Computed values

## monoclinic Co$_{2}$Cu in P2/m, #10, (001) surface plane, 18.2 Å thick film
r2SCAN+rVV10 results
calculated energy gap: 0.0 eV

## trigonal InBPAs in P3m1, #156, (11$\bar{2}$0) surface plane, 7.4 Å thick film
revPBE results
electron affinity: 3.8 eV

## rhombohedral ordered Na$_{0.8}$Li$_{0.2}$F in R$\bar{3}$m, #166, neutral vacancy on the sodium sublattice (site 1 of 2), vs. pure elements, 30 atoms/cell
DFT (PBEsol) results
energy of formation: 6.2 eV

## double perovskite Ba$_{2}$CaOsO$_{6}$, (110) surface plane, 6.0 Å thick film
PET-OMat-S (machine-learned potential) results
γ$_{surf}$: 0.9 J/m²